Compound	Case	Method	Remark	Result
Ir(111) (clean surface)	C atom (in C6H18HfN3; bonded to 3 H and N; C-N 1.45 Å) of the adsorbed product of the step Hf(NMe2)4 → Hf(NMe2)3* + NMe2*, 0.98 nm⁻² coverage	RPBE ΔSCF on r²SCAN+rVV10 geometries	its lab check passed, but had no case like this; the product may have lower forms; the hole is probably overscreened in this small cell	core-level C 1s binding energy (from the Fermi level, calibrated to one measured line) 285.64 eV
gaseous (cyclopentadienyl)tris(dimethylamido)hafnium (HfCp(NMe2)3)	C atom (bonded to H, 2 C and Hf; one of 5 alike), isolated molecule	RPBE ΔSCF on r²SCAN+rVV10 geometries	its lab check passed, but lacked some of these elements	core-level C 1s binding energy (from the vacuum level, calibrated to one measured line) 289.84 eV; core-level C 1s binding-energy shift (relative to C bonded to 4 H in gaseous CH4) -1.00 eV
clean (110)-oriented RuAl surface	C atom (bonded to 3 H and C) of intact adsorbed Pt(MeCp)Me3, 1.00 nm⁻² coverage	r²SCAN ΔSCF on r²SCAN+rVV10 geometries	its lab check passed, but had no case like this; partly dissociated, with a bond stretched by over 18%; at best metastable, as a reacted form is lower	core-level C 1s binding energy (from the Fermi level, calibrated to one measured line) 284.71 eV
bare NiSi(010), in the setting Pnma, whose b is the shortest axis	C atom (bonded to H and 2 C, and to Ni of the surface) of intact adsorbed hexafluoroacetylacetone (enol), coverage 0.89 per nm²	RPBE ΔSCF on r²SCAN+rVV10 geometries	its lab check passed, but had no case like this; the thin slab distorts; the surface is metastable, as it has a lower form	core-level C 1s binding energy (from the Fermi level, calibrated to one measured line) 284.67 eV
Mo(110) (clean surface)	C atom (bonded to H, 2 C and Ru, and to Mo of the surface; C-C 1.42 to 1.51 Å, C-Ru 2.23 Å, C-surface Mo 2.19 Å) of intact adsorbed (benzene)(1,3-cyclohexadiene)ruthenium, 0.89 nm⁻² coverage	r²SCAN ΔSCF on r²SCAN+rVV10 geometries	its lab check passed, but had no case like this; partly dissociated, with a bond stretched by over 18%	core-level C 1s binding energy (from the Fermi level, calibrated to one measured line) 284.83 eV
bare (0001) surface of α-Al2O3	C atom (in C2H7Si; bonded to 3 H and Si; one of 2 alike) of reacted SiHMe3 (split into C2H7Si (on Al and O) and CH3 (on Al)), 0.73 nm⁻² coverage	r²SCAN ΔSCF on r²SCAN+rVV10 geometries	its lab check passed, but had no case like this; other products may be lower	core-level C 1s binding energy (from the vacuum level of the adsorbate-free surface, calibrated to one measured line) 289.34 eV
Ru(0001) (clean surface)	C atom (in C4H9S; bonded to 2 H, C and S) of reacted BuSH (split into C4H9S (on Ru) and H (on Ru)), 0.99 nm⁻² coverage	r²SCAN ΔSCF on r²SCAN+rVV10 geometries	its lab check passed, but had no case like this; other products may be lower	core-level C 1s binding energy (from the Fermi level, calibrated to one measured line) 284.87 eV
gaseous dichlorobis(cyclopentadienyl)zirconium (ZrCp2Cl2)	C atom (bonded to H, 2 C and Zr; one of 10 alike), molecule in isolation	RPBE ΔSCF on r²SCAN+rVV10 geometries	its lab check passed, but lacked some of these elements	core-level C 1s binding energy (from the vacuum level, calibrated to one measured line) 290.41 eV; core-level C 1s binding-energy shift (relative to C bonded to 4 H in gaseous CH4) -0.43 eV
bare W(110)	C atom (in CO; bonded to O, and to 4 W of the surface) of reacted CO2 (split into CO (on W) and O (on W)), coverage 0.88 per nm²	RPBE ΔSCF on r²SCAN+rVV10 geometries	its lab check passed, but had no case like this; other products may be lower	core-level C 1s binding energy (from the Fermi level, calibrated to one measured line) 284.70 eV
Co(0001) (clean surface)	C atom (bonded to H and 2 C) of intact adsorbed aniline, 1.19 nm⁻² coverage	RPBE ΔSCF on r²SCAN+rVV10 geometries	its lab check passed, but had no case like this	core-level C 1s binding energy (from the Fermi level, calibrated to one measured line) 284.73 eV
bare Si(100) slab with p(2×2) dimer buckling	C atom (bonded to 2 H and O, and to Si of the surface) of intact adsorbed HCHO, 0.85 nm⁻² coverage	HSE06 ΔSCF on r²SCAN+rVV10 geometries	-	core-level C 1s binding energy (from the vacuum level of the adsorbate-free surface, calibrated to one measured line) 290.17 eV
hydroxylated monoclinic HfO2(-111) surface (2.3 terminal OH/nm², 2.3 bridging OH/nm²)	C atom (in C13H17Hf; bonded to 3 H and C; one of 2 alike) of the adsorbed product of the step O-H* + Hf(MeCp)2Me(OMe) → O-Hf(MeCp)2Me* + MeOH, 0.76 nm⁻² coverage	r²SCAN ΔSCF on r²SCAN+rVV10 geometries	its lab check passed, but had no case like this; the product may have lower forms	core-level C 1s binding energy (from the vacuum level of the adsorbate-free surface, calibrated to one measured line) 289.79 eV
gaseous tetramethylsilane (SiMe4)	C atom (bonded to 3 H and Si; one of 4 alike), molecule in isolation	HSE06 ΔSCF on r²SCAN+rVV10 geometries	-	core-level C 1s binding energy (from the vacuum level, calibrated to one measured line) 289.75 eV; core-level C 1s binding-energy shift (relative to C bonded to 4 H in gaseous CH4) -1.09 eV
amorphous InGaZnO4 with 6.9 OH per nm²	C atom (in C11H24N3Zr; bonded to H, 2 C and Zr; one of 5 alike) of reacted ZrCp(NMe2)3 (turned into C11H24N3Zr (with H from the slab, on Ga and O)), coverage 0.86 per nm²	r²SCAN ΔSCF on r²SCAN+rVV10 geometries	its lab check passed, but had no case like this; one small patch, and a learned potential made the glass; the surface is metastable, as it has a lower form; other products may be lower	core-level C 1s binding energy (from the vacuum level of the adsorbate-free surface, calibrated to one measured line) 289.81 eV
Cu(111) (clean surface)	C atom (in C2H5; bonded to 3 H and C) of reacted ZnEt2 (split into C2H5Zn (on Cu) and C2H5 (on Cu)), 0.67 nm⁻² coverage	r²SCAN ΔSCF on r²SCAN+rVV10 geometries	its lab check passed, but had no case like this; other products may be lower	core-level C 1s binding energy (from the Fermi level, calibrated to one measured line) 284.34 eV
clean CoSi2(111) surface with Si–Co–Si trilayer termination	C atom (bonded to 3 H and C; C-C 1.48 Å) of intact adsorbed acetylacetone (enol), 0.91 nm⁻² coverage	r²SCAN ΔSCF on r²SCAN+rVV10 geometries	its lab check passed, but had no case like this	core-level C 1s binding energy (from the Fermi level, calibrated to one measured line) 285.17 eV
(101) surface of α-cristobalite SiO2 with a single-silanol density of 4.9 nm⁻²	C atom (in a molecule with no bond to the surface; bonded to 3 H and C; C-C 1.51 Å; one of 3 alike) of intact adsorbed Hf(NEtMe)4, 0.61 nm⁻² coverage	r²SCAN ΔSCF on r²SCAN+rVV10 geometries	its lab check passed, but had no case like this; at best metastable, as a reacted form is lower	core-level C 1s binding energy (from the vacuum level of the adsorbate-free surface, calibrated to one measured line) 289.87 eV
bare Rh(111)	C atom (bonded to O and Co, and to Rh of the surface; one of 2 alike) of intact adsorbed CoCp(CO)2, coverage 1.01 per nm²	RPBE ΔSCF on r²SCAN+rVV10 geometries	its lab check passed, but had no case like this; at best metastable, as a reacted form is lower	core-level C 1s binding energy (from the Fermi level, calibrated to one measured line) 285.53 eV
gaseous 2-dimethylaminoethanol (Hdmae)	C atom (bonded to 2 H, O and C), molecule in isolation	HSE06 ΔSCF on r²SCAN+rVV10 geometries	-	core-level C 1s binding energy (from the vacuum level, calibrated to one measured line) 291.98 eV; core-level C 1s binding-energy shift (relative to C bonded to 4 H in gaseous CH4) 1.14 eV
gaseous triphenylbismuth (BiPh3)	C atom (bonded to H and 2 C; the highest in binding energy of 3 such; one of 3 alike), isolated molecule	PBEsol ΔSCF on r²SCAN+rVV10 geometries	its lab check passed, but lacked some of these elements	core-level C 1s binding energy (from the vacuum level, calibrated to one measured line) 289.99 eV; core-level C 1s binding-energy shift (relative to C bonded to 4 H in gaseous CH4) -0.85 eV
clean, distorted cubic TaN(100) surface	C atom (in C5H7O; bonded to O and 2 C) of reacted acetylacetone (enol) (split into C5H7O (on Ta) and OH (on Ta)), 0.65 nm⁻² coverage	RPBE ΔSCF on r²SCAN+rVV10 geometries	its lab check passed, but had no case like this; the thin slab distorts; the surface is metastable, as it has a lower form; the slab is probably too thin, so it may be 0.4 eV off; other products may be lower	core-level C 1s binding energy (from the Fermi level, calibrated to one measured line) 285.04 eV
gaseous N,N'-di-tert-butylacetamidine (HtBu-amd)	C atom (bonded to 3 H and C; C-C 1.53 Å; the 3rd highest in binding energy of 3 such; one of 2 alike), molecule in isolation	r²SCAN ΔSCF on r²SCAN+rVV10 geometries	-	core-level C 1s binding energy (from the vacuum level, calibrated to one measured line) 289.82 eV; core-level C 1s binding-energy shift (relative to C bonded to 4 H in gaseous CH4) -1.02 eV; initial-state part of the C 1s shift (relative to C bonded to 4 H in gaseous CH4) -0.15 eV; final-state (screening) part of the C 1s shift (relative to C bonded to 4 H in gaseous CH4) -0.87 eV
gaseous tris(dimethylamino)(methyl)silane (SiMe(NMe2)3)	C atom (bonded to 3 H and N; one of 6 alike), molecule in isolation	RPBE ΔSCF on r²SCAN+rVV10 geometries	-	core-level C 1s binding energy (from the vacuum level, calibrated to one measured line) 290.97 eV; core-level C 1s binding-energy shift (relative to C bonded to 4 H in gaseous CH4) 0.13 eV
gaseous tris(ethylcyclopentadienyl)yttrium (Y(EtCp)3)	C atom (bonded to H, 2 C and Y; C-C 1.41 Å, C-Y 2.73 Å; one of 6 alike), molecule in isolation	RPBE ΔSCF on r²SCAN+rVV10 geometries	its lab check passed, but lacked some of these elements	core-level C 1s binding energy (from the vacuum level, calibrated to one measured line) 289.15 eV; core-level C 1s binding-energy shift (relative to C bonded to 4 H in gaseous CH4) -1.69 eV
(0001) face of beta-Si3N4 bearing 6.0 NH2 and 6.0 NH species per square nanometre	C atom (in C4H10AlO; bonded to H, O and 2 C) of the adsorbed product of the step N-H* + AlMe2(OiPr) → N-AlMe(OiPr)* + CH4, 0.67 nm⁻² coverage	HSE06 ΔSCF on r²SCAN+rVV10 geometries	its lab check passed, but had no case like this; the product may have lower forms	core-level C 1s binding energy (from the vacuum level of the adsorbate-free surface, calibrated to one measured line) 290.25 eV
clean (100)-oriented MgO surface	C atom (bonded to 2 F, and to O and Mg of the surface) of intact adsorbed CF2, 0.71 nm⁻² coverage	HSE06 ΔSCF on r²SCAN+rVV10 geometries	its lab check passed, but had no case like this; at best metastable, as a reacted form is lower	core-level C 1s binding energy (from the vacuum level of the adsorbate-free surface, calibrated to one measured line) 293.24 eV
clean (001) face of TiSi2 in the C54 structure	C atom (bonded to H, C and N) of intact adsorbed pyridine, 0.64 nm⁻² coverage	r²SCAN ΔSCF on r²SCAN+rVV10 geometries	its lab check passed, but had no case like this; the thin slab distorts; the surface is metastable, as it has a lower form	core-level C 1s binding energy (from the Fermi level, calibrated to one measured line) 284.82 eV
gaseous trimethyl(trimethylphosphine)gold (AuMe3(PMe3))	C atom (bonded to 3 H and Au; one of 3 alike), isolated molecule	HSE06 ΔSCF on r²SCAN+rVV10 geometries	its lab check passed, but lacked some of these elements	core-level C 1s binding energy (from the vacuum level, calibrated to one measured line) 288.66 eV; core-level C 1s binding-energy shift (relative to C bonded to 4 H in gaseous CH4) -2.18 eV
adsorbate-free In2O3(111) in the bixbyite structure	C atom (in C5H7O2; bonded to H and 2 C) of reacted acetylacetone (enol) (split into C5H7O2 (on In) and H (on O)), 0.56 nm⁻² coverage	r²SCAN ΔSCF on r²SCAN+rVV10 geometries	other products may be lower	core-level C 1s binding energy (from the vacuum level of the adsorbate-free surface, calibrated to one measured line) 289.55 eV
gaseous di-sec-butylamine (HNsBu2)	C atom (bonded to 3 H and C; the 3rd highest in binding energy of 3 such; one of 2 alike), molecule in isolation	RPBE ΔSCF on r²SCAN+rVV10 geometries	-	core-level C 1s binding energy (from the vacuum level, calibrated to one measured line) 290.06 eV; core-level C 1s binding-energy shift (relative to C bonded to 4 H in gaseous CH4) -0.78 eV
gaseous ethyldimethylamine (NEtMe2)	C atom (bonded to 3 H and C), molecule in isolation	PBEsol ΔSCF on r²SCAN+rVV10 geometries	-	core-level C 1s binding energy (from the vacuum level, calibrated to one measured line) 290.53 eV; core-level C 1s binding-energy shift (relative to C bonded to 4 H in gaseous CH4) -0.31 eV
diamond(100)-(2×1), with one H on each dimer atom	-	r²SCAN ΔSCF on r²SCAN+rVV10 geometries	-	core-level C 1s binding energy (interior line, about 3 Å deep, from the vacuum level, calibrated to one measured line) 288.30 eV